orthorhombic Cr$_2$IrB$_2$ (Cmcm)
functional: DFT-r2SCAN
nearest neighbours (B–B): 1.77 Å
nearest neighbours (Ir–B): 2.12 Å
nearest neighbours (Cr–B): 2.18 Å

hexagonal CeIBr (P6$_3$/mmc)
functional: r2SCAN+rVV10
nearest neighbours (Ce–Br): 3.04 Å
nearest neighbours (Ce–I): 3.22 Å